Computed values

Formula  Symmetry  System  Functional  Remark  Result
Hf-Mo-Pd compound Hf4MoPd3  P4/mmm, no. 123  (110) face, 11.5 Å thin film  HSE06  -  density of electronic states g(E) within roughly 0.2 eV on either side of the Fermi level 0.697 states/eV per atom
Ba-Mg-Au-Ga compound BaMgAu2Ga  I-4m2, no. 119  -  PBEsol  -  density of electronic states g(E) within roughly 0.2 eV on either side of the Fermi level 0.519 states/eV per atom; Voigt–Reuss–Hill shear modulus 18.40 GPa; Young's modulus (Voigt–Reuss–Hill average) 50.18 GPa; C11 83.61 GPa; C12 48.66 GPa; C13 52.13 GPa
Ti2Ge (titanium germanide)  I4/mmm, no. 139  (001) face, 7.1 Å thin film  LDA  -  density of electronic states g(E) within roughly 0.2 eV on either side of the Fermi level 1.495 states/eV per atom
Sr-Rh-Ga compound Sr2RhGa6  P-3m1, no. 164  (10-10) face, 5.2 Å thin film  r²SCAN  -  density of electronic states g(E) within roughly 0.2 eV on either side of the Fermi level 0.413 states/eV per atom
Ti3GaN (titanium gallium nitride)  P4/mbm, no. 127  -  PBEsol  -  density of electronic states g(E) within roughly 0.2 eV on either side of the Fermi level 0.775 states/eV per atom; Voigt–Reuss–Hill shear modulus 62.20 GPa; Young's modulus (Voigt–Reuss–Hill average) 167.2 GPa; C11 289.2 GPa; C12 110.5 GPa; C13 140.8 GPa
TaNi2P2  -  (11-20) film, about 15 Å thick (on the ordered crystal's own axes), with Ru for the outermost Ni  r²SCAN  -  density of electronic states g(E) within roughly 0.2 eV on either side of the Fermi level 0.527 states/eV per atom
Rh3Ni4  -  (001) film, about 12 Å thick ({100} on the underlying cubic axes), with Co for the outermost Rh  PBEsol  doubtful  density of electronic states g(E) within roughly 0.2 eV on either side of the Fermi level 1.439 states/eV per atom; maximum site-projected spin moment 1.948 Bohr magnetons
Fe-Ir-Al compound Fe2IrAl3  P4/mmm, no. 123  -  HSE06  -  density of electronic states g(E) within roughly 0.2 eV on either side of the Fermi level 0.170 states/eV per atom; spin polarization around the Fermi energy -3.80 %; maximum site-projected spin moment 2.522 Bohr magnetons
Pt-Ag compound PtAg  R-3m, no. 166  (10-11) face, 9.6 Å thin film  r2SCAN+SOC  -  density of electronic states g(E) within roughly 0.2 eV on either side of the Fermi level 0.674 states/eV per atom
Rh-Zn compound Rh2Zn  I4/mmm, no. 139  -  PBEsol  -  density of electronic states g(E) within roughly 0.2 eV on either side of the Fermi level 1.242 states/eV per atom; Fermi velocity averaged over the Fermi surface 2.909 10⁵ m/s
La-In compound La5In3  I4/mcm, no. 140  (100) face, 12.7 Å thin film  vdW-DF-C09  -  density of electronic states g(E) within roughly 0.2 eV on either side of the Fermi level 1.309 states/eV per atom
Mo-Ir-Ni compound Mo5Ir4Ni  P4/mmm, no. 123  (110) face, 7.7 Å thin film  PBEsol  -  density of electronic states g(E) within roughly 0.2 eV on either side of the Fermi level 0.936 states/eV per atom
LaPdAuIn  R3m  -  optB86b-vdW  -  density of electronic states g(E) within roughly 0.2 eV on either side of the Fermi level 0.651 states/eV per atom; Fermi velocity averaged over the Fermi surface 5.014 10⁵ m/s
Y-Sc-Ir-Ni compound YScIrNi  F-43m, no. 216  (110) face, 11.6 Å thin film  HISS  -  density of electronic states g(E) within roughly 0.2 eV on either side of the Fermi level 0.457 states/eV per atom
Y-Sc-Cu compound Y5ScCu4  P4/mmm, no. 123  (110) face, 9.7 Å thin film  HSE06  -  density of electronic states g(E) within roughly 0.2 eV on either side of the Fermi level 0.796 states/eV per atom
La3Zn2  I4/mmm  (110) surface, 7.9 Å film  PBEsol  doubtful  density of electronic states g(E) within roughly 0.2 eV on either side of the Fermi level 0.896 states/eV per atom
Au-Ag-Zn compound Au2Ag3Zn6  -  slab model of the (001) surface, ~10 Å thick, indexed on the ordered crystal's axes, outermost Au replaced by Cu  HISS  doubtful  density of electronic states g(E) within roughly 0.2 eV on either side of the Fermi level 0.258 states/eV per atom
Ti-Nb compound TiNb4  C2/m, no. 12  (100) face, 13.4 Å thin film  HSE06  -  density of electronic states g(E) within roughly 0.2 eV on either side of the Fermi level 0.942 states/eV per atom
Co-Pt-Ni compound CoPt2Ni  P4/mmm, no. 123  -  rVV10+SOC  -  density of electronic states g(E) within roughly 0.2 eV on either side of the Fermi level 1.275 states/eV per atom; maximum site-projected spin moment 1.823 Bohr magnetons; largest absolute orbital contribution to an atom's magnetic moment 0.071 Bohr magnetons
MnP-type vanadium monosulfide(110) slab  -  5.5 Å thin film  PBEsol  -  density of electronic states g(E) within roughly 0.2 eV on either side of the Fermi level 0.846 states/eV per atom; spin polarization around the Fermi energy 2.62 %; maximum site-projected spin moment 1.293 Bohr magnetons
Fe2Co5Si (iron cobalt silicide)  Pbam, no. 55  (100) face, 9.6 Å thin film  r²SCAN  -  density of electronic states g(E) within roughly 0.2 eV on either side of the Fermi level 0.481 states/eV per atom; spin polarization around the Fermi energy -27.47 %; maximum site-projected spin moment 3.238 Bohr magnetons
Pt-Ni compound Pt7Ni2  P-31m, no. 162  -  r2SCAN+rVV10  -  density of electronic states g(E) within roughly 0.2 eV on either side of the Fermi level 0.873 states/eV per atom; spin polarization around the Fermi energy -24.19 %; maximum site-projected spin moment 1.224 Bohr magnetons
La-Pt-Ni-In compound La3Pt2NiIn3  P-62m, no. 189  -  LDA  -  density of electronic states g(E) within roughly 0.2 eV on either side of the Fermi level 0.798 states/eV per atom
Nb2IrSi2 (niobium iridium silicide)  P4/mbm, no. 127  (100) face, 6.1 Å thin film  PBEsol  -  density of electronic states g(E) within roughly 0.2 eV on either side of the Fermi level 0.700 states/eV per atom
GdRuSi (gadolinium ruthenium silicide)  P4/nmm, no. 129  (100) face, 8.3 Å thin film  v2-sregTM  -  density of electronic states g(E) within roughly 0.2 eV on either side of the Fermi level 0.777 states/eV per atom; spin polarization around the Fermi energy -6.51 %; maximum site-projected spin moment 6.890 Bohr magnetons
Ca-Rh-Pd compound Ca5RhPd4  P4/mmm, no. 123  -  PBEsol  -  density of electronic states g(E) within roughly 0.2 eV on either side of the Fermi level 0.379 states/eV per atom
PSe2Ti2  R-3m, no. 166  two-dimensional structure, 1 layer thick  LDA (VWN)  -  density of electronic states g(E) within roughly 0.2 eV on either side of the Fermi level 0.411 states/eV per atom
Mn-Au-Ag compound MnAu2Ag6  C2/m, no. 12  (001) face, 12.1 Å thin film  HLE17  -  density of electronic states g(E) within roughly 0.2 eV on either side of the Fermi level 0.286 states/eV per atom; spin polarization around the Fermi energy -21.83 %; maximum site-projected spin moment 4.358 Bohr magnetons
TiNbSb (titanium niobium antimonide)  P4/nmm, no. 129  (100) face, 8.8 Å thin film  PBEsol  -  density of electronic states g(E) within roughly 0.2 eV on either side of the Fermi level 0.958 states/eV per atom
Mn-Fe-Al compound MnFeAl  P4/nmm, no. 129  (101) face, 10.7 Å thin film  MVS  -  density of electronic states g(E) within roughly 0.2 eV on either side of the Fermi level 0.766 states/eV per atom; spin polarization around the Fermi energy -39.82 %; maximum site-projected spin moment 3.671 Bohr magnetons
NbMoAl6  C2/m  (010) surface, 5.8 Å film  PBEsol  -  density of electronic states g(E) within roughly 0.2 eV on either side of the Fermi level 0.365 states/eV per atom; maximum site-projected spin moment 0.000 Bohr magnetons
Ag3Cu  P-6m2  (11-20) surface, 7.0 Å film  HSEsol  doubtful: the cells may differ in a second way, such as a distortion that only some of them made, so their differences needn't come from the stated change  density of electronic states g(E) within roughly 0.2 eV on either side of the Fermi level 0.248 states/eV per atom